Computed values

* Zr3Te in I-4, dilute Ga solute: r2SCAN (remark: it replaces Te) heat of solution at saturation -0.20 eV, change of volume -5.1 Å³ per solute atom
* nickel disilicide (NiSi2) in Fm-3m, No. 225, dilute Mg impurity: r2SCAN (remark: it replaces Si) heat of solution at saturation -0.30 eV, change of volume 2.4 Å³ per solute atom
* TmMn12 intermetallic in I-4m2, No. 119, dilute Sn impurity: r2SCAN (remark: it replaces Mn) heat of solution at saturation 1.35 eV, change of volume 8.2 Å³ per solute atom
* zirconium titanium nitride (ZrTi7N8) in Fm-3m, No. 225, dilute Al impurity: r2SCAN (remark: it replaces Zr) heat of solution at saturation 0.54 eV, change of volume -7.4 Å³ per solute atom
* Cu3Sn intermetallic in P63/mmc, No. 194, dilute In impurity: r2SCAN (remark: it replaces Sn) heat of solution at saturation -0.06 eV, change of volume -1.1 Å³ per solute atom
* molybdenum gallium carbide (Mo2Ga2C) in P63/mmc, No. 194, dilute O-on-C substitution (O_C): r2SCAN heat of solution at saturation 3.18 eV, change of volume -2.7 Å³ per solute atom
* Hf6CO in P-31c, dilute Al solute: r2SCAN (remark: it replaces Hf) heat of solution at saturation 1.85 eV, change of volume -4.1 Å³ per solute atom
* YMoC2 in Pnma, dilute O solute on C's site: r2SCAN heat of solution at saturation 0.75 eV, change of volume -1.0 Å³ per solute atom
* SrPdIn2 intermetallic in Cmcm, No. 63, dilute Cu impurity: r2SCAN (remark: it replaces Pd) heat of solution at saturation 0.33 eV, change of volume -0.7 Å³ per solute atom
* NiBi3 in Pnma, dilute Te solute: r2SCAN+rVV10 (remark: it replaces Bi) heat of solution at saturation 0.35 eV, change of volume 0.8 Å³ per solute atom
* α-molybdenum disilicide in I4/mmm, No. 139, dilute Ta impurity: r2SCAN (remark: it replaces Mo) heat of solution at saturation 0.42 eV, change of volume 3.1 Å³ per solute atom
* full-Heusler Co2MnGa, dilute Bi impurity: r2SCAN (remark: it replaces Ga) heat of solution at saturation 1.61 eV, change of volume 11.7 Å³ per solute atom
* hafnium molybdenum nitride (HfMoN2) in Pnma, No. 62, dilute O-on-N substitution (O_N): r2SCAN heat of solution at saturation 1.96 eV, change of volume 0.9 Å³ per solute atom
* stannite Cu2HgSnSe4 in I-42m, No. 121, dilute Zn impurity: r2SCAN (remark: it replaces Hg) heat of solution at saturation 0.14 eV, change of volume -12.5 Å³ per solute atom
* NbN in Fm-3m, dilute Hf solute on Nb's site: r2SCAN heat of solution at saturation -0.41 eV, change of volume 2.9 Å³ per solute atom
* Sc3CoGa5 intermetallic in P-62m, No. 189, dilute Cr impurity: r2SCAN (remark: it replaces Co) heat of solution at saturation 0.34 eV, change of volume 8.9 Å³ per solute atom, solute moment 3.4 μB
* B1 Ge2 Mn6 in P-62m, No. 189, dilute Ga impurity: r2SCAN (remark: it replaces Ge) heat of solution at saturation 0.27 eV, change of volume 2.0 Å³ per solute atom, solute moment -0.2 μB
* 211 MAX phase vanadium aluminum carbide, dilute Ga impurity: r2SCAN (remark: it replaces Al) heat of solution at saturation 0.03 eV, change of volume -0.8 Å³ per solute atom
* calcium rhodium boride (Ca3Rh8B6) in Fmmm, No. 69, dilute Al impurity: r2SCAN (remark: it replaces B) heat of solution at saturation 1.09 eV, change of volume 9.7 Å³ per solute atom
* Pd4S in P-421c, dilute Cu solute: r2SCAN (remark: it replaces Pd) heat of solution at saturation 0.34 eV, change of volume -2.4 Å³ per solute atom
* hafnium pentatelluride (HfTe5) in Cmcm, No. 63, dilute Mn impurity: r2SCAN+rVV10 (remark: it replaces Hf) heat of solution at saturation 1.06 eV, change of volume -7.2 Å³ per solute atom, solute moment 4.1 μB
* TiSi2-type titanium digermanide, dilute P impurity: r2SCAN (remark: it replaces Ge) heat of solution at saturation 0.81 eV, change of volume -3.5 Å³ per solute atom
* tetragonal diiron boride in I4/mcm, No. 140, dilute Se impurity: r2SCAN (remark: it replaces B) heat of solution at saturation 3.50 eV, change of volume 11.3 Å³ per solute atom
* ThSi2-type yttrium disilicide, dilute B-on-Si substitution (B_Si): r2SCAN heat of solution at saturation 0.43 eV, change of volume -12.6 Å³ per solute atom, strongest binding with a neighbouring vacancy -0.65 eV
* SrPdBi intermetallic in Pnma, No. 62, dilute Zr impurity: r2SCAN+rVV10 (remark: it replaces Sr) heat of solution at saturation 1.41 eV, change of volume -8.5 Å³ per solute atom
* ditungsten carbide (W2C) in P-31m, No. 162, dilute F-on-C substitution (F_C): r2SCAN heat of solution at saturation 2.90 eV, change of volume 4.3 Å³ per solute atom
* niobium palladium sulfide (Nb2PdS6) in C2/m, No. 12, dilute Co impurity: r2SCAN+rVV10 (remark: it replaces Pd) heat of solution at saturation 0.70 eV, change of volume -2.9 Å³ per solute atom, solute moment 1.2 μB
* titanium molybdenum nitride (Ti5MoN6) in C2/m, No. 12, dilute Ta impurity: r2SCAN (remark: it replaces Mo) heat of solution at saturation 0.04 eV, change of volume 1.8 Å³ per solute atom
* Hf2AlSi2 in Immm, dilute B solute on Si's site: r2SCAN heat of solution at saturation 0.99 eV, change of volume -8.2 Å³ per solute atom
* D024 TiPd3 in P63/mmc, No. 194, dilute Ge impurity: r2SCAN (remark: it replaces Ti) heat of solution at saturation 0.36 eV, change of volume 0.0 Å³ per solute atom
* tantalum gallium carbide (Ta3GaC2) in P63/mmc, No. 194, dilute Cu impurity: r2SCAN (remark: it replaces Ga) heat of solution at saturation 0.76 eV, change of volume 0.0 Å³ per solute atom
* InBi in P4/nmm, dilute Al solute: r2SCAN+rVV10 (remark: it replaces In) heat of solution at saturation 0.36 eV, change of volume -2.9 Å³ per solute atom